Calculated properties

Compound, Symmetry, Method, Result
HfIrPdZn, No. 119, DFT (r2SCAN), field gradient Vzz (Hf) -5.08 ×10²¹ V/m²; quadrupole coupling size (Hf) 414 MHz; highest NQR line (Hf) 88.7 MHz; field gradient Vzz (Ir) 3.67 ×10²¹ V/m²; field gradient's asymmetry (Ir) 0.00
AuPt2Sc2, No. 127, DFT (r2SCAN), field gradient Vzz (Au) 27.9 ×10²¹ V/m²; field gradient's asymmetry (Au) 0.00; quadrupole coupling size (Au) 368 MHz; highest NQR line (Au) 184 MHz
As12BaIr4, No. 204, DFT (r2SCAN), field gradient Vzz (Ir) -1.08 ×10²¹ V/m²; field gradient's asymmetry (Ir) 0.00; quadrupole coupling size (Ir) 21.2 MHz; highest NQR line (Ir) 10.6 MHz
AsAuGeSn, No. 160, r²SCAN+rVV10, field gradient Vzz (Au) -31.4 ×10²¹ V/m²; field gradient's asymmetry (Au) 0.00; quadrupole coupling size (Au) 415 MHz; highest NQR line (Au) 208 MHz
AuBa7Bi2O2, No. 139, r²SCAN+rVV10, field gradient Vzz (Au) 2.31 ×10²¹ V/m²; field gradient's asymmetry (Au) 0.59; quadrupole coupling size (Au) 30.6 MHz; highest NQR line (Au) 16.2 MHz
Ce3HgK3Se8, No. 12, r²SCAN+rVV10, field gradient Vzz (Hg) -38.1 ×10²¹ V/m²; field gradient's asymmetry (Hg) 0.18; quadrupole coupling size (Hg) 357 MHz; highest NQR line (Hg) 179 MHz
IrNi5, No. 38, DFT (r2SCAN), field gradient Vzz (Ir) -7.18 ×10²¹ V/m²; field gradient's asymmetry (Ir) 0.04; quadrupole coupling size (Ir) 142 MHz; highest NQR line (Ir) 70.9 MHz
BaPt2Sn, Pmmn, DFT (r2SCAN), field gradient Vzz (Pt) 27.9 ×10²¹ V/m²; field gradient's asymmetry (Pt) 0.03